C on O's site with added H near the interface of amorphous Al2O3 on amorphous InGaZn4O7, 6.6 Å into the amorphous InGaZn4O7 from interface 1 by r2SCAN meta-GGA (remark: one site in one model; includes a wider rearrangement of the stack; the passivant doesn't stay bonded at the defect; not checked against measurements) -> Eb(H) at constant q = +2 (vs. free H atom, Eb > 0 means bound) 1.86 eV, Eb(H) at constant q = +1 (vs. free H atom, Eb > 0 means bound) 3.13 eV, Eb(H) at constant q = 0 (vs. free H atom, Eb > 0 means bound) 3.11 eV, Eb(H) at constant q = -1 (vs. free H atom, Eb > 0 means bound) 3.89 eV
Ti on Si's site with added H near the interface of nitrided SiO2 on the polar faces of 4H-SiC, 3.1 Å into the 4H-SiC from interface 1, the Si face, (0001), of 4H-SiC against nitrided SiO2 by HSE06 hybrid DFT (remark: one site in one model; its depth differs with its charge; not checked against measurements) -> Eb(H) at constant q = 0 (vs. free H atom, Eb > 0 means bound) 1.71 eV, Eb(H) at constant q = -1 (vs. free H atom, Eb > 0 means bound) 3.13 eV, binding energy relative to an isolated H atom (positive if bound) with the Fermi level at the 4H-SiC valence band maximum 3.32 eV, hydrogen binding energy referenced to the isolated atom (Fermi energy at the center of the 4H-SiC bandgap, positive if favorable) 1.98 eV, BE w.r.t. free H atom (positive = bound, EF at 4H-SiC CB edge) 3.24 eV
defect complex of N_O and H near the interface of amorphous Al2O3 on amorphous InGaZnO4, 0.2 Å deep in a-InGaZnO4, measured from interface 1 by r2SCAN meta-GGA (remark: one site in one model; includes a wider rearrangement of the stack; not checked against measurements) -> Eb(H) at constant q = +2 (vs. free H atom, Eb > 0 means bound) 3.15 eV
oxygen vacancy with incorporated hydrogen near the interface between amorphous HfO2 and the amorphous In2O3 beneath it, 0.0 Å deep in a-HfO2, measured from interface 1 by HSE06 hybrid DFT (remark: one site in one model; the defect moves or rebonds away from this site; a lower structure may be missing; the passivant doesn't stay bonded at the defect; its depth differs with its charge; not checked against measurements) -> binding energy of H relative to a free H atom (positive if bound), Fermi level at the VBM of amorphous In2O3 5.22 eV, binding energy Eb referenced to an isolated H atom, positive for a bound state, for the Fermi level at the middle of the amorphous In2O3 band gap 4.20 eV, hydrogen binding energy (positive when bound, relative to the free atom) for EF at the bottom of the conduction band of amorphous In2O3 3.18 eV
Hf on Ga's site with added H near the interface of amorphous Al2O3 on β-Ga2O3(-201), β-Ga2O3, d = 2.3 Å from interface 1 by HISS (remark: one site in one model; its depth differs with its charge; not checked against measurements) -> binding energy (positive if bound) relative to a free H atom (Fermi level at the VBM of β-Ga2O3) 5.96 eV, binding energy (positive if bound) relative to a free H atom (Fermi level at mid-gap of β-Ga2O3) 3.28 eV, binding energy (positive if bound) relative to a free H atom (Fermi level at the CBM of β-Ga2O3) 0.60 eV
arsenic vacancy with an added hydrogen atom near the interface of Al2O3 deposited on cation-terminated In0.5Ga0.5As(001), 2.0 Å into the In0.5Ga0.5As from interface 1, its upper cation-terminated (001) face against Al2O3 by HSE06 hybrid DFT (remark: one site in one model; includes a wider rearrangement of the stack; the passivant doesn't stay bonded at the defect; not checked against measurements) -> Eb(H) at constant q = -1 (vs. free H atom, Eb > 0 means bound) 1.22 eV, Eb(H) at constant q = -2 (vs. free H atom, Eb > 0 means bound) 2.49 eV
defect complex of C_O and H near the interface of amorphous HfO2 on amorphous InGa3Zn2O8, 6.8 Å deep in a-InGa3Zn2O8, measured from interface 2 by HSE06 hybrid DFT (remark: one site in one model; includes a wider rearrangement of the stack; an unsure charge correction; its depth differs with its charge; not checked against measurements) -> Eb(H) at constant q = +4 (vs. free H atom, Eb > 0 means bound) 2.19 eV
defect complex of W_Ga and H near the interface of amorphous HfO2 on amorphous InGaZnO4, 1.4 Å deep in a-InGaZnO4, measured from interface 1 by HSE06 hybrid DFT (remark: one site in one model; not checked against measurements) -> Eb(H) at constant q = +1 (vs. free H atom, Eb > 0 means bound) 3.20 eV, Eb(H) at constant q = 0 (vs. free H atom, Eb > 0 means bound) 3.11 eV
near-interface V_O–H defect in an a-HfO2/ML WS2 stack, 1.1 Å deep in a-HfO2, measured from interface 1 by r2SCAN+rVV10 (remark: one site in one model; the defect moves or rebonds away from this site; a lower structure may be missing; the passivant doesn't stay bonded at the defect; not checked against measurements) -> Eb(H) at constant q = +2 (vs. free H atom, Eb > 0 means bound) 0.53 eV
near-interface V_As plus H for Al2O3 on As-terminated GaAs(001), d = 0.7 Å into GaAs, interface 1: upper As-term. GaAs(001)/Al2O3 by r2SCAN meta-GGA (remark: one site in one model; the defect moves or rebonds away from this site; includes a wider rearrangement of the stack; its depth differs with its charge; not checked against measurements) -> Eb(H) at constant q = +1 (vs. free H atom, Eb > 0 means bound) 2.21 eV, Eb(H) at constant q = 0 (vs. free H atom, Eb > 0 means bound) 3.28 eV, energy released on binding a free H atom when EF lies at the top of the GaAs valence band 3.28 eV
P at the Si site with added H near the SiO2/Si(001) interface, interface structure 3, distance from interface 1 into the Si: 3.4 Å by r2SCAN meta-GGA (remark: one site in one model; not checked against measurements) -> Eb(H) at constant q = +1 (vs. free H atom, Eb > 0 means bound) 1.32 eV, hydrogen binding energy referenced to the free atom for a Fermi level at the silicon valence band edge (positive when bound) 1.50 eV, E_bind (isolated H atom reference, EF = EV + Eg/2 of Si, > 0 if bound) 1.79 eV, energy required to remove H as a free atom with EF at the bottom of the Si conduction band 2.17 eV
an O vacancy with added H near the interface of amorphous HfO2 on amorphous SiO2, 2.0 Å into the amorphous HfO2 from interface 1 by HSE06 hybrid DFT (remark: one site in one model; the defect moves or rebonds away from this site; a lower structure may be missing; the passivant doesn't stay bonded at the defect; a nearby site is lower; a lower state of another sort isn't counted; not checked against measurements) -> Eb(H) at constant q = +2 (vs. free H atom, Eb > 0 means bound) 0.48 eV
defect complex of N_O and H near the interface of amorphous HfO2 on amorphous In3GaZn2O8, 2.6 Å deep in a-In3GaZn2O8, measured from interface 1 by r2SCAN meta-GGA (remark: one site in one model; includes a wider rearrangement of the stack; not checked against measurements) -> Eb(H) at constant q = +2 (vs. free H atom, Eb > 0 means bound) 4.21 eV
V_N–H complex near the Si(001)/Si3N4 interface, 0.3 Å deep in a-Si3N4, measured from interface 1 by HISS (remark: one site in one model; the defect moves or rebonds away from this site; the passivant doesn't stay bonded at the defect; includes a wider rearrangement of the stack; not checked against measurements) -> hydrogen binding energy referenced to the free atom for a Fermi level at the silicon valence band edge (positive when bound) 2.55 eV, E_bind (isolated H atom reference, EF = EV + Eg/2 of Si, > 0 if bound) 1.85 eV
Au on Si's site with added H near the interface of SiO2 on Si0.75Ge0.25(001) strained to Si, depth in Si0.75Ge0.25 = 3.6 Å, relative to interface 1 by HSE06 hybrid DFT (remark: one site in one model; not checked against measurements) -> energy gain on capture of a neutral H atom from vacuum (Fermi level at the Si0.75Ge0.25 conduction-band minimum, positive if exothermic) 1.90 eV
defect complex of N_O and H near the interface of amorphous Al2O3 on amorphous InGa3Zn2O8, 0.2 Å deep in a-InGa3Zn2O8, measured from interface 1 by HISS (remark: one site in one model; includes a wider rearrangement of the stack; an unsure charge correction; the passivant doesn't stay bonded at the defect; its depth differs with its charge; not checked against measurements) -> binding energy Eb referenced to an isolated H atom, positive for a bound state, for the Fermi level at the middle of the amorphous InGa3Zn2O8 band gap 4.76 eV
oxygen vacancy with incorporated hydrogen near the interface between amorphous HfO2 and the amorphous Al2O3 beneath it, 0.9 Å deep in a-Al2O3, measured from interface 1 by r2SCAN meta-GGA (remark: one site in one model; a lower structure may be missing; the passivant doesn't stay bonded at the defect; includes a wider rearrangement of the stack; its depth differs with its charge; not checked against measurements) -> Eb(H) at constant q = +2 (vs. free H atom, Eb > 0 means bound) 1.06 eV
C on O's site with added H near the interface of amorphous SiO2 on amorphous InGaZnO4, 2.5 Å into the amorphous InGaZnO4 from interface 2 by HSE06 hybrid DFT (remark: one site in one model; includes a wider rearrangement of the stack; an unsure charge correction; not checked against measurements) -> Eb(H) at constant q = +4 (vs. free H atom, Eb > 0 means bound) 1.53 eV, Eb(H) at constant q = +2 (vs. free H atom, Eb > 0 means bound) 2.39 eV, hydrogen binding energy (positive when bound, relative to the free atom) for EF at the bottom of the conduction band of amorphous InGaZnO4 3.14 eV
N_O + H near the a-Al2O3/bixbyite-In2O3(001) interface, distance to interface 1: 2.5 Å, bixbyite In2O3 side by HSE06 hybrid DFT (remark: one site in one model; includes a wider rearrangement of the stack; an unsure charge correction; the passivant doesn't stay bonded at the defect; its depth differs with its charge; not checked against measurements) -> Eb(H) at constant q = +5 (vs. free H atom, Eb > 0 means bound) 4.34 eV, Eb(H) at constant q = +4 (vs. free H atom, Eb > 0 means bound) 3.13 eV, binding energy relative to an isolated H atom (positive when bound) with the Fermi level at the valence band maximum of bixbyite In2O3 5.64 eV, binding energy relative to an isolated H atom with the Fermi level at midgap of bixbyite In2O3 (positive = bound) 4.04 eV
V_O–H complex near the o-Hf0.5Zr0.5O2(100)/a-Al2O3 interface, 0.7 Å deep in a-Al2O3, measured from interface 1 by r2SCAN meta-GGA (remark: one site in one model; not checked against measurements) -> Eb(H) at constant q = +1 (vs. free H atom, Eb > 0 means bound) 3.81 eV, binding energy (positive if bound) relative to a free H atom (Fermi level at the CBM of orthorhombic Hf0.5Zr0.5O2) 3.40 eV
V_O–H complex near the o-Hf0.5Zr0.5O2(100)/a-SiO2 interface, in orthorhombic Hf0.5Zr0.5O2, 3.0 Å from interface 1 by HISS (remark: one site in one model; not checked against measurements) -> Eb(H) at constant q = +1 (vs. free H atom, Eb > 0 means bound) 3.71 eV, Eb(H) at constant q = 0 (vs. free H atom, Eb > 0 means bound) 2.95 eV